Simulation summary

Within r2SCAN, La3Ir2Si4 [C2/m] is found to have an unscreened free-carrier plasma energy ħω_p of 3.23 eV, a minimum principal-axis bare plasma energy ħω_p,min of 2.18 eV, a ħω of the lowest plasmon of 14.51 eV, a solar absorptivity of the opaque material of 49 %, a VLT (10 nm film) of 33 % and a bandwidth of hyperbolic dispersion of 0.00 eV.
Sr₂AgZn [Fm3̄m] was studied in r2SCAN, where its unscreened free-carrier plasma energy ħω_p equals 5.15 eV, its ħω of the lowest plasmon equals 6.93 eV, its quasi-static Q_LSPR (−ε1/ε2) at 633 nm equals 0.72, its solar absorptivity of the opaque material equals 34 %, its VLT (10 nm film) equals 54 % and its mean ε2 over 800–2500 nm (interband only, no Drude term) equals 14.
Ca2Pd5P2 [P4/mmm] was studied in r2SCAN, where its unscreened free-carrier plasma energy ħω_p equals 3.08 eV, its minimum principal-axis bare plasma energy ħω_p,min equals 2.91 eV, its ħω of the lowest plasmon equals 13.37 eV, its quasi-static Q_LSPR (−ε1/ε2) at 633 nm equals 0.29, its solar absorptivity of the opaque material equals 41 % and its VLT (10 nm film) equals 24 %.
Ni₂IrTe₆ [C2/m] was studied in r²SCAN+rVV10, where its unscreened free-carrier plasma energy ħω_p equals 3.35 eV, its minimum principal-axis bare plasma energy ħω_p,min equals 2.67 eV, its ħω of the lowest plasmon equals 18.94 eV, its quasi-static Q_LSPR (−ε1/ε2) at 633 nm equals 0.27, its solar absorptivity of the opaque material equals 39 % and its VLT (10 nm film) equals 25 %.
Within r2SCAN, TaMn₂Al₅ [I4/mmm] is found to have an unscreened free-carrier plasma energy ħω_p of 3.59 eV, a minimum principal-axis bare plasma energy ħω_p,min of 3.32 eV, a ħω of the lowest plasmon of 17.79 eV, a solar absorptivity of the opaque material of 44 %, a VLT (10 nm film) of 21 % and a bandwidth of hyperbolic dispersion of 0.00 eV.
La₃Y₂In₃ [Immm] was studied in r2SCAN, where its unscreened free-carrier plasma energy ħω_p equals 2.54 eV, its minimum principal-axis bare plasma energy ħω_p,min equals 1.62 eV, its ħω of the lowest plasmon equals 11.63 eV, its quasi-static Q_LSPR (−ε1/ε2) at 633 nm equals 0.15, its solar absorptivity of the opaque material equals 42 % and its VLT (10 nm film) equals 23 %.
W₂NiIr [Pmmm] was studied in r2SCAN, where its unscreened free-carrier plasma energy ħω_p equals 5.52 eV, its minimum principal-axis bare plasma energy ħω_p,min equals 4.94 eV, its ħω of the lowest plasmon equals 15.29 eV, its solar absorptivity of the opaque material equals 36 %, its VLT (10 nm film) equals 13 % and its bandwidth of hyperbolic dispersion equals 0.00 eV.
Sr₂RhCu₃As₄ [P4̄m2] was studied in r2SCAN, where its unscreened free-carrier plasma energy ħω_p equals 3.77 eV, its minimum principal-axis bare plasma energy ħω_p,min equals 2.24 eV, its ħω of the lowest plasmon equals 14.81 eV, its quasi-static Q_LSPR (−ε1/ε2) at 633 nm equals 0.41, its solar absorptivity of the opaque material equals 42 % and its VLT (10 nm film) equals 50 %.
SrMg₂Au₂Ge₂ [R3̄m] was studied in r2SCAN, where its unscreened free-carrier plasma energy ħω_p equals 4.77 eV, its minimum principal-axis bare plasma energy ħω_p,min equals 3.31 eV, its ħω of the lowest plasmon equals 12.89 eV, its solar absorptivity of the opaque material equals 51 %, its VLT (10 nm film) equals 39 % and its bandwidth of hyperbolic dispersion equals 0.00 eV.
Ca₂AuSn [Fm3̄m] was studied in r2SCAN, where its unscreened free-carrier plasma energy ħω_p equals 4.87 eV, its ħω of the lowest plasmon equals 11.23 eV, its quasi-static Q_LSPR (−ε1/ε2) at 633 nm equals 0.48, its solar absorptivity of the opaque material equals 40 %, its VLT (10 nm film) equals 34 % and its mean ε2 over 800–2500 nm (interband only, no Drude term) equals 22.
Within r2SCAN, LaNiRhGaAs [P4/nmm] is found to have an unscreened free-carrier plasma energy ħω_p of 4.22 eV, a minimum principal-axis bare plasma energy ħω_p,min of 3.39 eV, a ħω of the lowest plasmon of 14.06 eV, a quasi-static Q_LSPR (−ε1/ε2) at 633 nm of 0.07, a solar absorptivity of the opaque material of 44 % and a VLT (10 nm film) of 31 %.
TbPd₂Ga [Pnma] was studied in r2SCAN, where its unscreened free-carrier plasma energy ħω_p equals 3.50 eV, its minimum principal-axis bare plasma energy ħω_p,min equals 2.94 eV, its ħω of the lowest plasmon equals 12.68 eV, its quasi-static Q_LSPR (−ε1/ε2) at 633 nm equals 0.11, its solar absorptivity of the opaque material equals 43 % and its VLT (10 nm film) equals 28 %.
Within r²SCAN+rVV10, La₆AuS₅ [C2/m] is found to have an unscreened free-carrier plasma energy ħω_p of 2.27 eV, a minimum principal-axis bare plasma energy ħω_p,min of 1.96 eV, a ħω of the lowest plasmon of 11.84 eV, a quasi-static Q_LSPR (−ε1/ε2) at 633 nm of 0.99, a solar absorptivity of the opaque material of 46 % and a VLT (10 nm film) of 72 %.
full-Heusler MnCo₂As was studied in r2SCAN, where its unscreened free-carrier plasma energy ħω_p equals 4.95 eV, its ħω of the lowest plasmon equals 21.48 eV, its solar absorptivity of the opaque material equals 51 %, its VLT (10 nm film) equals 22 % and its mean ε2 over 800–2500 nm (interband only, no Drude term) equals 6.7.
LaSnGe₂ [P4/mmm] was studied in r2SCAN, where its unscreened free-carrier plasma energy ħω_p equals 7.02 eV, its minimum principal-axis bare plasma energy ħω_p,min equals 6.49 eV, its ħω of the lowest plasmon equals 14.53 eV, its quasi-static Q_LSPR (−ε1/ε2) at 633 nm equals 0.81, its solar absorptivity of the opaque material equals 24 % and its VLT (10 nm film) equals 20 %.
Within r2SCAN, ScZr2Rh [Immm] is found to have an unscreened free-carrier plasma energy ħω_p of 4.19 eV, a minimum principal-axis bare plasma energy ħω_p,min of 3.36 eV, a ħω of the lowest plasmon of 9.79 eV, a quasi-static Q_LSPR (−ε1/ε2) at 633 nm of 0.14, a solar absorptivity of the opaque material of 40 % and a VLT (10 nm film) of 21 %.
LaCuAl [Pnma] was studied in r2SCAN, where its unscreened free-carrier plasma energy ħω_p equals 3.49 eV, its minimum principal-axis bare plasma energy ħω_p,min equals 2.62 eV, its ħω of the lowest plasmon equals 12.95 eV, its solar absorptivity of the opaque material equals 40 %, its VLT (10 nm film) equals 18 % and its bandwidth of hyperbolic dispersion equals 0.00 eV.
Within r2SCAN, CaIrZn11 [C2/m] is found to have an unscreened free-carrier plasma energy ħω_p of 4.90 eV, a minimum principal-axis bare plasma energy ħω_p,min of 3.98 eV, a ħω of the lowest plasmon of 12.59 eV, a quasi-static Q_LSPR (−ε1/ε2) at 633 nm of 0.59, a solar absorptivity of the opaque material of 30 % and a VLT (10 nm film) of 23 %.
Sc₃Pd₂Ag₃ [P6̄2m] was studied in r2SCAN, where its unscreened free-carrier plasma energy ħω_p equals 3.72 eV, its minimum principal-axis bare plasma energy ħω_p,min equals 3.50 eV, its ħω of the lowest plasmon equals 10.53 eV, its quasi-static Q_LSPR (−ε1/ε2) at 633 nm equals 0.39, its solar absorptivity of the opaque material equals 40 % and its VLT (10 nm film) equals 36 %.
Within r2SCAN, Re₃Ge₇ [Cmcm] is found to have an unscreened free-carrier plasma energy ħω_p of 1.37 eV, a minimum principal-axis bare plasma energy ħω_p,min of 1.00 eV, a ħω of the lowest plasmon of 20.45 eV, an onset of interband transitions of 0.39 eV, a solar absorptivity of the opaque material of 53 % and a VLT (10 nm film) of 22 %.
Mg₆Al₇ [R3̄m] was studied in r2SCAN, where its unscreened free-carrier plasma energy ħω_p equals 6.59 eV, its minimum principal-axis bare plasma energy ħω_p,min equals 5.43 eV, its ħω of the lowest plasmon equals 13.67 eV, its quasi-static Q_LSPR (−ε1/ε2) at 633 nm equals 1.7, its solar absorptivity of the opaque material equals 14 % and its VLT (10 nm film) equals 14 %.
HfZr₅N₆ [C2/m] was studied in r2SCAN, where its unscreened free-carrier plasma energy ħω_p equals 7.72 eV, its minimum principal-axis bare plasma energy ħω_p,min equals 7.55 eV, its ħω of the lowest plasmon equals 3.30 eV, its width of the transparency window above the plasmon equals 0.16 eV, its quasi-static Q_LSPR (−ε1/ε2) at 633 nm equals 9.6 and its solar absorptivity of the opaque material equals 10 %.
Within r2SCAN, Sr₂Pt₄AuSi₃ [P4̄m2] is found to have an unscreened free-carrier plasma energy ħω_p of 4.50 eV, a minimum principal-axis bare plasma energy ħω_p,min of 2.88 eV, a ħω of the lowest plasmon of 14.04 eV, a quasi-static Q_LSPR (−ε1/ε2) at 633 nm of 0.52, a solar absorptivity of the opaque material of 38 % and a VLT (10 nm film) of 36 %.
CuAuZn₄ [C2/m] was studied in r2SCAN, where its unscreened free-carrier plasma energy ħω_p equals 8.54 eV, its minimum principal-axis bare plasma energy ħω_p,min equals 8.03 eV, its ħω of the lowest plasmon equals 11.73 eV, its quasi-static Q_LSPR (−ε1/ε2) at 633 nm equals 1.1, its solar absorptivity of the opaque material equals 21 % and its VLT (10 nm film) equals 21 %.
Within r2SCAN, AuAl [Pnma] is found to have an unscreened free-carrier plasma energy ħω_p of 6.74 eV, a minimum principal-axis bare plasma energy ħω_p,min of 5.24 eV, a ħω of the lowest plasmon of 17.08 eV, a quasi-static Q_LSPR (−ε1/ε2) at 633 nm of 0.39, a solar absorptivity of the opaque material of 33 % and a VLT (10 nm film) of 20 %.
Within r2SCAN, LaRhPd [Imma] is found to have an unscreened free-carrier plasma energy ħω_p of 3.53 eV, a minimum principal-axis bare plasma energy ħω_p,min of 3.42 eV, a ħω of the lowest plasmon of 10.24 eV, a quasi-static Q_LSPR (−ε1/ε2) at 633 nm of 0.14, a solar absorptivity of the opaque material of 41 % and a VLT (10 nm film) of 22 %.
CaZnGa₃ [I4mm] was studied in r2SCAN, where its unscreened free-carrier plasma energy ħω_p equals 5.52 eV, its minimum principal-axis bare plasma energy ħω_p,min equals 2.86 eV, its ħω of the lowest plasmon equals 13.24 eV, its quasi-static Q_LSPR (−ε1/ε2) at 633 nm equals 0.12, its solar absorptivity of the opaque material equals 38 % and its VLT (10 nm film) equals 16 %.
Within r2SCAN, SrAu₂In₄ [Cmmm] is found to have an unscreened free-carrier plasma energy ħω_p of 5.96 eV, a minimum principal-axis bare plasma energy ħω_p,min of 4.37 eV, a ħω of the lowest plasmon of 11.01 eV, a quasi-static Q_LSPR (−ε1/ε2) at 633 nm of 0.90, a solar absorptivity of the opaque material of 23 % and a VLT (10 nm film) of 17 %.
Within r2SCAN, Cu₂NiSi [I4̄m2] is found to have an unscreened free-carrier plasma energy ħω_p of 7.24 eV, a minimum principal-axis bare plasma energy ħω_p,min of 6.98 eV, a ħω of the lowest plasmon of 18.72 eV, a quasi-static Q_LSPR (−ε1/ε2) at 633 nm of 0.28, a solar absorptivity of the opaque material of 34 % and a VLT (10 nm film) of 33 %.
Within r2SCAN, CaRh₂Sn₂ [P4/nmm] is found to have an unscreened free-carrier plasma energy ħω_p of 3.82 eV, a minimum principal-axis bare plasma energy ħω_p,min of 2.78 eV, a ħω of the lowest plasmon of 12.29 eV, a quasi-static Q_LSPR (−ε1/ε2) at 633 nm of 0.63, a solar absorptivity of the opaque material of 37 % and a VLT (10 nm film) of 37 %.
Ca₃AgGa₃ [C2/m] was studied in r2SCAN, where its unscreened free-carrier plasma energy ħω_p equals 3.10 eV, its minimum principal-axis bare plasma energy ħω_p,min equals 2.35 eV, its ħω of the lowest plasmon equals 12.00 eV, its quasi-static Q_LSPR (−ε1/ε2) at 633 nm equals 0.44, its solar absorptivity of the opaque material equals 41 % and its VLT (10 nm film) equals 33 %.
La₂Pt₄AgGe₃ [P4̄m2] was studied in r2SCAN, where its unscreened free-carrier plasma energy ħω_p equals 4.21 eV, its minimum principal-axis bare plasma energy ħω_p,min equals 3.10 eV, its ħω of the lowest plasmon equals 13.16 eV, its solar absorptivity of the opaque material equals 45 %, its VLT (10 nm film) equals 33 % and its bandwidth of hyperbolic dispersion equals 0.00 eV.